Calculated properties

- clean Rh(111), surface Rh atom (bonded to 9 Rh, and to 2 C of the adsorbate; 0.2 Å above the adsorbate-free surface's top heavy atom; one of 2 alike) beside intact adsorbed MgCp2, coverage 1.01 per nm²: PBEsol ΔSCF on r²SCAN+rVV10 geometries (remark: its lab check passed, but had no case like this; partly dissociated, with a bond stretched by over 18%; at best metastable, as a reacted form is lower) Rh 3d5/2 XPS peak position on a Fermi-referenced binding-energy scale calibrated with one measured line 306.95 eV, ΔBE(Rh 3d5/2) vs. the substrate peak -0.27 eV